Simulation summary

Crystal & Space group & System & Method & Result \\
\hline
Ni$_{4}$ScLu & F$\bar{4}$3m & - & r²SCAN & net magnetic moment 0.00 μB/atom \\
WRhB3 & P63mc & - & r²SCAN & net magnetic moment 0.00 μB/atom \\
CsGa3As2Se2 & I-4m2 & - & HSE06 & calculated least direct gap 1.61 eV \\
PdSeCl & C2/m & - & HSE06 & calculated least direct gap 1.87 eV \\
YSr$_{2}$N$_{2}$Cl & R$\bar{3}$m & - & r²SCAN & formation energy -1.69 eV/atom \\
OsBiO$_{4}$ & C2/c & transition: Néel & r2SCAN linear response, mean field & mean-field Néel temperature by linear response 589 K \\
Nb$_{4}$ThC$_{5}$ & R$\bar{3}$m & - & r²SCAN & net magnetic moment 0.00 μB/atom \\
CrCsP & P2$_{1}$/m & - & r2SCAN+rVV10 & net magnetic moment 0.31 μB/atom \\